According to PBE0-D3(BJ)//ωB97X-D3(BJ), the homogeneous gas reaction in which SnCl4 and Si2H6 swap ligands to yield SnHCl3 and SiH3SiH2Cl (remark: not checked against measurements) has a ΔH‡(298 K) relative to separated reactants on the singlet surface of 111.7 kJ mol⁻¹.
According to r2SCAN-D4//ωB97X-D3(BJ), the gas-phase reaction Si(CH3)3(N(CH3)2) + cyclo[CH2SiH2CH2SiH2] → Si(CH3)3(CH2SiH2CH2SiH2N(CH3)2) (second reactant: a molecular model of a carbosilane ring of two Si; surface modeled: a low-k organosilicate) (remark: not checked against measurements) has a ΔH‡(298 K) relative to separated reactants on the singlet surface of 136.6 kJ mol⁻¹.
At the ωB97M-V//PBE0-D3(BJ) level, the gas-phase reaction TiEt(OMe)3 → TiH(OMe)3 + C2H4 (remark: not checked against measurements) shows a ΔH‡ (298 K), one step of 154.1 kJ mol⁻¹, a Gibbs activation energy of the one-step reaction at 298 K and 1 bar of 161 kJ mol⁻¹, a Gibbs activation energy of the one-step reaction at 500 K and 1 bar of 163 kJ mol⁻¹ and a Gibbs activation energy of the one-step reaction at 700 K and 1 bar of 165 kJ mol⁻¹.
According to r2SCAN-D4//PBE0-D3(BJ), the gas-phase reaction WOCl4 + HF → WOFCl3 + HCl (remark: not checked against measurements; the barrier from the reactants' complex may be much higher) has a ΔH‡ (298 K), one step, relative to separated reactants of 10.7 kJ mol⁻¹.
At the r2SCAN-D4//PBE0-D3(BJ) level, the gas-phase reaction CH3CH2OH → C2H4 + H2O (remark: the same calculation in ωB97M-V missed its lab check on main-group barriers) shows an enthalpy of activation at 298 K for a single step of 252.1 kJ mol⁻¹.
At the ωB97M(2)//PBE0-D3(BJ) level, the gas-phase reaction Ga(tBu)3 + H2O → Ga(tBu)2(OH) + isobutane (remark: not checked against measurements; the barrier from the reactants' complex may be much higher) shows a ΔH‡ (298 K), one step, relative to separated reactants of 41.3 kJ mol⁻¹.
According to ωB97M(2)//ωB97M-V, the gas-phase reaction In(NEtMe)3 + H2S → In(NEtMe)2(SH) + HNEtMe (remark: not checked against measurements; the reactants first form a complex; the barrier from the reactants' complex may be much higher) has a ΔH‡ (298 K), one step, relative to separated reactants of -31.0 kJ mol⁻¹.
At the r2SCAN-D4//ωB97X-D3(BJ) level, the homogeneous gas reaction in which SiCl4 and SiH2I2 swap ligands to yield SiCl3I and SiH2ClI (remark: not checked against measurements) shows a ΔH‡(298 K) relative to separated reactants on the singlet surface of 177.1 kJ mol⁻¹.
At the PBE0-D3(BJ)//ωB97X-D3(BJ) level, the gas-phase reaction HfI4 + SiH(NH2)3 → HfHI3 + SiI(NH2)3 (second reactant: a molecular model of a hydride on nitride; surface modeled: silicon nitride) (remark: not checked against measurements; the saddle lies below the separated products; another of the model's groups binds in the highest saddle, which may lie too low) shows a ΔH‡(298 K) relative to separated reactants on the singlet surface of -5.7 kJ mol⁻¹.
At the CCSD(T)//PBE0-D3(BJ) level, the gas-phase reaction ReO3Me + HF → ReO3F + CH4 (remark: not checked against measurements; the barrier from the reactants' complex may be much higher) shows a ΔH‡ (298 K), one step, relative to separated reactants of 138.7 kJ mol⁻¹.
At the ωB97M-V//PBE0-D3(BJ) level, the gas-phase reaction MoF5 + SiH4 → MoHF4 + SiH3F (remark: not checked against measurements) shows a ΔH‡ (298 K), one step, relative to separated reactants of 45.7 kJ mol⁻¹, a Gibbs free energy of activation at 298 K and 1 bar (one step, relative to separated reactants) of 91 kJ mol⁻¹, a Gibbs free energy of activation at 500 K and 1 bar (one step, relative to separated reactants) of 121 kJ mol⁻¹ and a Gibbs free energy of activation at 700 K and 1 bar (one step, relative to separated reactants) of 152 kJ mol⁻¹.
According to ωB97M(2)//PBE0-D3(BJ), the gas-phase reaction SeI2 + NH3 → SeI(NH2) + HI (remark: not checked against measurements; the barrier from the reactants' complex may be much higher) has a ΔH‡ (298 K), one step, relative to separated reactants of 66.1 kJ mol⁻¹.
According to ωB97M-V//ωB97X-D3(BJ), the gas-phase oxidative-addition pathway from Pt(CH2CHCH2)2 + NH3 to PtH(CH2CHCH2)2(NH2) (remark: this method missed its lab check on activation energies) has a ΔH‡(298 K) relative to separated reactants on the singlet surface of 180.2 kJ mol⁻¹.
According to CCSD(T)//PBE0-D3(BJ), the gas-phase reaction HfCp2Cl2 + NH3 → HfCpCl2(NH2) + CpH (remark: not checked against measurements; the barrier from the reactants' complex may be much higher) has a ΔH‡ (298 K), one step, relative to separated reactants of 133.0 kJ mol⁻¹.
According to ωB97M-V//PBE0-D3(BJ), the gas-phase reaction TeH(NiPr2) → TeH(NHiPr) + propene (remark: not checked against measurements) has a ΔH‡ (298 K), one step of 273.1 kJ mol⁻¹, a Gibbs activation energy of the one-step reaction at 298 K and 1 bar of 272 kJ mol⁻¹, a Gibbs activation energy of the one-step reaction at 500 K and 1 bar of 271 kJ mol⁻¹ and a Gibbs activation energy of the one-step reaction at 700 K and 1 bar of 270 kJ mol⁻¹.
According to r2SCAN-D4//PBE0-D3(BJ), the gas-phase reaction AlH2(Me-amd) → AlH + HMe-amd (HMe-amd: N,N'-dimethylacetamidine, Me-amd: N,N'-dimethylacetamidinate) (remark: the same calculation in ωB97M-V missed its lab check on main-group barriers; the saddle lies below the separated products; a bond opens before this saddle, over an unknown barrier) has an enthalpy of activation at 298 K for a single step of 250.6 kJ mol⁻¹.